Q: What does RPBE on rescaled r²SCAN geometries give for a single N atom inserted into amorphous Ti37Al27C36 (in one cell, at the highest saddle of the easiest endless path, with nearby atoms Al 1.84, Ti 2.01, Al 2.08, Ti 2.47 Å away, without zero-point energy) (remark: not checked against measurements; the glass itself settled at a site, which makes this unsure; for H in metallic glasses such barriers are mostly above the measured ones; a learned potential made the glass)?
A: The diffusion energy barrier is 1.82 eV.

Q: What does PBEsol on rescaled r²SCAN geometries give for a single O atom inserted into amorphous Ta50C25N25 (mean over cells, without zero-point energy) (remark: not checked against measurements; a saddle's energy may be too low, if the glass itself settled; a most stable site has a host atom moved to another place, and a lower one may have been missed; for H in metallic glasses such barriers are mostly above the measured ones; a learned potential made the glass)?
A: The diffusion energy barrier is 2.55 eV.

Task: estimate the RPBE on rescaled r²SCAN geometries result for a single N atom inserted into amorphous Ti42Si8N50 (mean over cells, without zero-point energy) (remark: not checked against measurements; the glass itself settled at a site, which makes this unsure; a most stable site has a host atom moved to another place, and a lower one may have been missed; exchange with the host's own atoms wasn't searched, and may be easier; for H in metallic glasses such barriers are mostly above the measured ones; a learned potential made the glass).
Answer: diffusion energy barrier 3.07 eV

Task: estimate the PBEsol on rescaled r²SCAN geometries result for a single Cl atom inserted into amorphous Ti42Si8N50 (in one cell, at the highest saddle of the easiest endless path, with nearby atoms Si 2.08, Ti 2.35, Ti 2.67, Ti 2.73 Å away, without zero-point energy) (remark: not checked against measurements; the glass itself settled at a site, which makes this unsure; a site's energy may be too low, if the glass itself settled; the glass itself settled at a saddle, which makes this unsure; a most stable site has a host atom moved to another place, and a lower one may have been missed; for H in metallic glasses such barriers are mostly above the measured ones; a learned potential made the glass).
Answer: diffusion energy barrier 3.99 eV